Calculated properties

r²SCAN+D3(BJ) gives monoclinic In1 S4 Sb1 (#10) (-1.5% uniaxial strain along [010]) (remark: without LO-TO splitting) a highest-frequency Γ mode without LO–TO splitting of 349 cm⁻¹.
DFT-r2SCAN predicts that hexagonal Au-Zn compound AuZn5 (#189) (-0.5% biaxial strain in the (0001) plane) (remark: without LO-TO splitting) has a highest-frequency Γ mode without LO–TO splitting of 205 cm⁻¹.
DFT-PBEsol predicts that BaAg2Sn (R-3m) (remark: without LO-TO splitting) has a highest-frequency Γ mode without LO–TO splitting of 151 cm⁻¹.
rVV10 predicts that monoclinic Ge2 S3 Se1 (#6) (-1% biaxial strain in the (100) plane) (remark: without LO-TO splitting) has a highest-frequency Γ mode without LO–TO splitting of 346 cm⁻¹.
DFT-HSE06 gives trigonal hafnium carbide Hf2C (#164) (on the lattice of Ta2C) (remark: without LO-TO splitting) a highest-frequency Γ mode without LO–TO splitting of 666 cm⁻¹.
SevenNet-l3i5+D3(BJ) (machine-learned potential) gives alpha-MgCl2 (#166) (+5.4% shear strain between [1-100] and [11-20]) (remark: without LO-TO splitting) a highest-frequency Γ mode without LO–TO splitting of 335 cm⁻¹.
MACE-MPA-0 (machine-learned potential) predicts that Ca2IrH5 (I4mm) (remark: without LO-TO splitting) has a highest-frequency Γ mode without LO–TO splitting of 1881 cm⁻¹.
DFT-PBEsol gives tetragonal tantalum titanium germanide TaTiGe (#139) (remark: without LO-TO splitting) a highest-frequency Γ mode without LO–TO splitting of 388 cm⁻¹.